{"formula": "Hf3NiO", "sg": "Cmcm", "xc": "DFT (r2SCAN)", "DOS near EF (about ±0.4 eV) [states/eV per atom]": 0.609}
{"formula": "tetragonal yttrium fluorosulfide", "case": "(100) slab, 14.9 Å thick film", "xc": "hybrid DFT (HSE06)", "mean distance to the closest neighbouring atom [Å]": 2.495, "extent of the slab's atomic coordinates along the surface normal [Å]": 14.98, "minimum interatomic distance [Å]": 2.199}
{"formula": "Nb3B4", "sg": "Immm", "case": "(010) slab, 8.2 Å thick film", "xc": "r²SCAN+rVV10", "DOS near EF (about ±0.2 eV) [states/eV per atom]": 0.494}
{"formula": "CrWCo10", "sg": "Cm", "xc": "PBEsol+DMFT", "maximum PM-phase persistent d-shell moment [μ_B]": 0.569, "highest instantaneous on-site magnetic moment of the d electrons [μ_B]": 2.068, "quasiparticle mass enhancement": 1.825}
{"formula": "CaNiSiGe2", "sg": "I4mm", "case": "(100) slab, 6.3 Å thick film", "xc": "DFT (PBEsol)", "surface energy σ [J/m2]": 1.00}
{"formula": "Ti10SiGe", "sg": "C2/m", "xc": "DFT (r2SCAN)", "DOS near EF (about ±0.4 eV) [states/eV per atom]": 1.139, "alloy formation enthalpy from the Cmmm parent compounds Ti5Si and Ti5Ge [meV per atom]": 0.886}
{"formula": "BaNi2Ga2", "sg": "Cmcm", "case": "neutral boron interstitial, 30-atom supercell", "xc": "hybrid DFT (HSE06)", "DOS near EF (about ±0.4 eV) [states/eV per atom]": 0.441}
{"formula": "Hf2Ta2Te3SSe4", "sg": "Cm", "xc": "PET-MAD-S 1.6 (machine-learned potential)", "remark": "doubtful: it includes the strain energy of another functional's geometry", "alloy formation enthalpy from the P2/m parent compounds HfTaS2Se2 and HfTaTe2Se2 [meV per atom]": 2.069}
{"formula": "lead hafnate", "sg": "C2/m", "case": "(110) slab, 14.9 Å thick film", "xc": "BEEF-vdW", "IP [eV]": 5.21}
{"formula": "BaMgPt2Al", "sg": "I-4m2", "case": "(100) slab, 8.6 Å thick film", "xc": "rVV10", "remark": "doubtful", "DOS near EF (about ±0.2 eV) [states/eV per atom]": 0.478}
{"formula": "W4MoS7Se3", "sg": "Cm", "case": "sheet, 2 layers", "xc": "DFT (LDA)", "remark": "doubtful", "CBM depth below vacuum [eV]": 4.40}
{"formula": "Ba2Ca7", "sg": "P-31m", "case": "(0001) slab, 9.7 Å thick film", "xc": "DFT (PBEsol)", "workfunction [eV]": 2.78}